* LaCoPtSi2 (P4/nmm), on the lattice of LaIrPtSi2: SevenNet-l3i5 (machine-learned potential) G_VRH 30.49 GPa, Hill-averaged Young's modulus 82.92 GPa, c11 142.2 GPa, c12 61.00 GPa, c13 87.21 GPa, c33 134.2 GPa
* Cs2CuAuCl6 (I4/mmm): MACE-MPA-0 (machine-learned potential) G_VRH 6.62 GPa, Hill-averaged Young's modulus 17.07 GPa, c11 24.32 GPa, c12 13.04 GPa, c13 4.06 GPa, c33 31.35 GPa
* Rb2Na2Li2SbP (Pm): PET-MAD-S 1.6+D3(BJ) (machine-learned potential) G_VRH 8.92 GPa, Hill-averaged Young's modulus 22.74 GPa, Poisson's ratio νH in the Hill approximation 0.275, longitudinal acoustic velocity (polycrystalline average) 3.315 km/s, transverse acoustic velocity vT in polycrystalline form 1.848 km/s, θD^el 196.1 K
* Mg2SiTe4 (I-42m): r2SCAN meta-GGA G_VRH 10.68 GPa, Hill-averaged Young's modulus 28.07 GPa, c11 39.09 GPa, c12 14.21 GPa, c13 22.60 GPa
* Mo3Si2 (P4/mbm): PET-OMat-S (machine-learned potential) G_VRH 69.05 GPa, Hill-averaged Young's modulus 187.1 GPa, c11 279.1 GPa, c12 199.5 GPa, c13 171.7 GPa, c33 292.4 GPa
* TaAgCu4 (F-43m): SevenNet-l3i5 (machine-learned potential) G_VRH 41.25 GPa, Hill-averaged Young's modulus 114.1 GPa, c11 198.9 GPa, c12 142.9 GPa, c44 53.48 GPa, Poisson's ratio νH in the Hill approximation 0.382
* Fe2Mn (Cmcm): MEAM (force field) G_VRH 43.49 GPa, Hill-averaged Young's modulus 119.1 GPa, Poisson's ratio νH in the Hill approximation 0.369, longitudinal acoustic velocity (polycrystalline average) 5.227 km/s, transverse acoustic velocity vT in polycrystalline form 2.378 km/s, θD^el 348.7 K
* ordered Hg0.6Zn0.4Te (Cm): Stillinger-Weber (force field) G_VRH 16.44 GPa, Hill-averaged Young's modulus 44.11 GPa, Poisson's ratio νH in the Hill approximation 0.342, longitudinal acoustic velocity (polycrystalline average) 3.073 km/s, transverse acoustic velocity vT in polycrystalline form 1.507 km/s, θD^el 159.7 K
* Cd3Zn3S2Te4 (P3m1): Stillinger-Weber (force field) G_VRH 24.00 GPa, Hill-averaged Young's modulus 62.83 GPa, c11 85.07 GPa, c12 39.90 GPa, c13 36.88 GPa, c33 96.87 GPa
* DyCsSe2 (R-3m): MACE-MPA-0 (machine-learned potential) G_VRH 21.73 GPa, Hill-averaged Young's modulus 53.79 GPa, c11 65.72 GPa, c12 18.13 GPa, c13 18.54 GPa, c33 65.72 GPa
* In2S2Se (R-3m): PET-MAD-S 1.6+D3(BJ) (machine-learned potential) G_VRH 21.75 GPa, Hill-averaged Young's modulus 55.63 GPa, c11 114.2 GPa, c12 44.76 GPa, c13 19.10 GPa, c33 41.65 GPa
* Ni2PtAl5 (Imm2): EAM (force field) G_VRH 42.68 GPa, Hill-averaged Young's modulus 112.5 GPa, Poisson's ratio νH in the Hill approximation 0.318, longitudinal acoustic velocity (polycrystalline average) 5.027 km/s, transverse acoustic velocity vT in polycrystalline form 2.595 km/s, θD^el 353.5 K
* Be2GeSiAs4 (Ama2): PET-OMAD-S (machine-learned potential) G_VRH 47.26 GPa, Hill-averaged Young's modulus 116.2 GPa, maximum zone-centre phonon frequency ω_max of the modelled cell 586.3 cm⁻¹, energy relative to the I-4 ordering 25.53 meV atom⁻¹, Poisson's ratio νH in the Hill approximation 0.230, longitudinal acoustic velocity (polycrystalline average) 5.455 km/s
* Mn5Pt (Cmmm): MACE-MPA-0 (machine-learned potential) G_VRH 76.56 GPa, Hill-averaged Young's modulus 181.9 GPa, maximum zone-centre phonon frequency ω_max of the modelled cell 193.7 cm⁻¹, Poisson's ratio νH in the Hill approximation 0.188, longitudinal acoustic velocity (polycrystalline average) 4.387 km/s, transverse acoustic velocity vT in polycrystalline form 2.719 km/s
* CaZrP2O8 (C2/m): SevenNet-0 (machine-learned potential) G_VRH 39.66 GPa, Hill-averaged Young's modulus 97.03 GPa, Poisson's ratio νH in the Hill approximation 0.223, longitudinal acoustic velocity (polycrystalline average) 5.856 km/s, transverse acoustic velocity vT in polycrystalline form 3.496 km/s, θD^el 481.5 K
* Gd2Pd6In (P-3m1): SevenNet-0 (machine-learned potential) G_VRH 13.91 GPa, Hill-averaged Young's modulus 39.81 GPa, c11 131.2 GPa, c12 87.20 GPa, c13 81.43 GPa, c33 107.9 GPa